Simulation summary

BaZnTe₂O₇ (Ama2), -3% biaxial strain parallel to (001)
functional: MACE-MPA-0 (machine-learned potential)
remark: without LO-TO splitting
highest-frequency Γ mode without LO–TO splitting: 765 cm⁻¹

Mg₅Y (Cmmm)
functional: DFT (PBEsol)
calculated band gap: 0.00 eV

ScBiSbInO6 (R3), at 4 GPa
functional: DFT (r2SCAN)
calculated direct gap E_g,dir: 3.377 eV

ordered In₀.₈Al₀.₂As (R3m)
functional: DFT (r2SCAN)
remark: without LO-TO splitting
highest-frequency Γ mode without LO–TO splitting: 359 cm⁻¹